First-principles data

Q: What does MACE-MPA-0 (machine-learned potential) give for ordered Cd₀.₁₂₅Zn₀.₈₇₅O (P3m1) (-2% biaxial strain parallel to (112̄0))?
A: The E_strain is 5.235 meV per atom and the mean biaxial stress (tension positive) is -3.175 GPa.

Task: estimate the SevenNet-l3i5 (machine-learned potential) result for Na₃Sc₃Ga₂N₆ (P6̄) (+0.8% biaxial strain parallel to (0001)).
Answer: E_strain 0.613 meV per atom and mean biaxial stress (tension positive) 0.875 GPa